First-principles data

gaseous Zr(MeCp)2(OMe), name: methoxobis(methylcyclopentadienyl)zirconium by binary-encounter-Bethe (BEB) theory on Hartree-Fock orbitals with an ωB97M-V threshold (remark: not checked against measurements; Hartree-Fock's electronic state may differ from DFT's) -> σ_max (total electron-impact ionization) 36.0 Å², electron ionization (EI) cross-section peak energy 74 eV
gaseous Mo(CO)2(NH3), name: amminedicarbonylmolybdenum by binary-encounter-Bethe (BEB) theory on Hartree-Fock orbitals with an ωB97M-V threshold (remark: not checked against measurements; Hartree-Fock's electronic state may differ from DFT's; a ground state's spin is unsure) -> σ_max (total electron-impact ionization) 16.7 Å², electron ionization (EI) cross-section peak energy 74 eV
gaseous MoCp(CO)2, name: dicarbonyl(cyclopentadienyl)molybdenum by binary-encounter-Bethe (BEB) theory on Hartree-Fock orbitals with an ωB97M-V threshold (remark: not checked against measurements; its ionization threshold is unsure; Hartree-Fock's electronic state may differ from DFT's) -> σ_max (total electron-impact ionization) 21.1 Å², electron ionization (EI) cross-section peak energy 78 eV
gaseous WH, name: tungsten monohydride by binary-encounter-Bethe (BEB) theory on Hartree-Fock orbitals with an ωB97M-V threshold (remark: not checked against measurements; its ionization threshold is unsure; Hartree-Fock's electronic state may differ from DFT's) -> σ_max (total electron-impact ionization) 7.15 Å², electron ionization (EI) cross-section peak energy 56 eV